Computed values

SrLa$_{3}$Zn$_{2}$ (space group P4/mmm, no. 123) by DFT (r2SCAN) => shear modulus 17.0 GPa, Young's modulus of elasticity 42.8 GPa, negative ratio of transverse to axial strain 0.26, ρ$_{calc}$ 5.30 g/cm^3, K 29.0 GPa, A$_{U}$ 0.34
EuAu$_{5}$In (space group I-4m2, no. 119) by DFT (r2SCAN) => total magnetic moment per atom 1.00 Bohr magnetons per atom
UGeSe (space group I4/mmm, no. 139) by DFT (r2SCAN) => largest magnetic moment from the spin density integrated over an atomic sphere 2.20 μB [lab value: ordered moment 0.3 μB (UGeTe type, for U)]
CrPd6Au5 (space group P2/m) by DFT (r2SCAN) => elastic constant C$_{44}$ 41.9 GPa, elastic constant C$_{55}$ 28.7 GPa, elastic constant C$_{66}$ 50.6 GPa, elastic constant C$_{15}$ -21.2 GPa, elastic constant C$_{25}$ 18.4 GPa, elastic constant C$_{35}$ 6.2 GPa
Sr$_{6}$AgZn (space group I4/mmm, no. 139) by DFT (r2SCAN) => volume 42.0 A^3/atom
C$_{12}$H$_{25}$NO$_{5}$ (space group P1, no. 1) by r2SCAN+rVV10 => electron effective mass m$_{n}$* (density of states) 7.4 mₑ, effective density of states in the conduction band at room temperature 5e+20 per cm³, splitting between the lowest and second-lowest conduction bands 0.54 eV, hole eff. mass 3.6 mₑ, m$_{h}$* (DOS) 5.4 mₑ, effective density of states in the valence band at room temperature 3.1e+20 per cm³
Rb5ThF9 (space group Cmc21) by DFT (r2SCAN) => number of 4p electrons per rubidium atom in filled states 6.0, centroid of the occupied Rb 4p PDOS (E$_{VBM}$ = 0) -7.41 eV, number of 6d electrons per thorium atom in filled states 1.2, centroid of the occupied Th 6d PDOS (E$_{VBM}$ = 0) -2.24 eV, number of 5f electrons per thorium atom in filled states 0.6, centroid of the occupied Th 5f PDOS (E$_{VBM}$ = 0) -1.49 eV
RhGeTe$_{4}$ (space group C2/m, no. 12) by r2SCAN+rVV10 => unscreened plasma energy of the conduction electrons 3.96 eV, minimum principal-axis bare plasma energy ħω_p,min 3.31 eV, lowest plasmon energy ħω_pl 18.22 eV, negative of the ratio of the real to the imaginary part of the permittivity at 633 nm 0.15, percentage of solar radiation absorbed by an opaque slab 38 %, daylight transmission at 10 nm thickness 18 %